DFT results

monoclinic HfO2 (space group P21/c), Sc on Hf's site next to a vacancy of O, charge +2, spin 1/2, on the O site with 3 Hf at a mean 2.08 Å, about C1 symmetry, nucleus: O with 3 Hf at 2.04 to 2.19 Å, 2.56 Å from the atom with the most spin by DD-PBE0 on HSE06 geometries => ¹⁷O hyperfine coupling (Axx + Ayy + Azz)/3 -18.9 MHz, A_dip(¹⁷O) (A∥ = A_iso + 2A_dip) -17.5 MHz, oxygen-17 quadrupole coupling constant (QCC) -2.04 MHz, spin-up minus spin-down electron count in the atom's Voronoi cell 0.103 electrons
monoclinic ZrO2 (space group P21/c), Ge on Zr's site next to La on Zr's site, charge 0, spin 1/2, about C1 symmetry, nucleus: O with 1 Ge at 1.87 Å, 1 O at 2.15 Å, 1 Zr at 2.17 Å and 1 La at 2.52 Å, 2.15 Å from the atom with the most spin by r2SCAN on HSE06 geometries (remark: a lower, rearranged state exists; in a test radical the isotropic part was over 25% off the all-electron value) => ¹⁷O hyperfine coupling (Axx + Ayy + Azz)/3 -78.0 MHz, A_dip(¹⁷O) (A∥ = A_iso + 2A_dip) -65.7 MHz
sapphire (Al₂O₃), hafnium replacing aluminum adjacent to nitrogen replacing oxygen (HfAl–NO), charge -1, spin 1/2, about C1 symmetry, nucleus: O with 3 Al at 1.81 to 1.94 Å and 1 Hf at 2.07 Å, 2.07 Å from the atom with the most spin by PBEsol on HSE06 geometries => ¹⁷O hyperfine coupling (Axx + Ayy + Azz)/3 1.47 MHz, A_dip(¹⁷O) (A∥ = A_iso + 2A_dip) -5.87 MHz, oxygen-17 quadrupole coupling constant (QCC) 2.05 MHz, spin-up minus spin-down electron count in the atom's Voronoi cell 0.069 electrons